Simulation summary

formula; space group; case; functional; result
orthorhombic O4SiSn; Cmmm, No. 65; ε_biax = -1.5% in the (010) plane; rigid-ion Morse (force field); atomic volume 10 A^3/atom
PtNi3Si4; Pmc21; +1% uniaxial strain along [100]; SevenNet-l3i5 (machine-learned potential); "energy relative to the unstrained structure 0.323 meV atom⁻¹; tension-positive uniaxial stress 0.818 GPa"
Fe2Pd; I4/mmm; on the lattice of Fe2Ni; GGA-PBE; "N(E) within ~0.2 eV of E_F 1.349 states/eV per atom; Fermi velocity averaged over the Fermi surface 2.436 10⁵ m/s; spin polarization around the Fermi energy -33.02 %; highest spin magnetic moment among all atomic sites 2.470 μB"
α-germanium selenide; Pnma, No. 62; -; optB88-vdW; electron band mass 0.28 mₑ